Q: What does HSE06 give for Bi substituting for Te (site 2 of 4) in a sheet of TaMoTe4 (1 in 24)?
A: The density of states within about 0.4 eV of the Fermi energy is 0.264 states/eV per atom.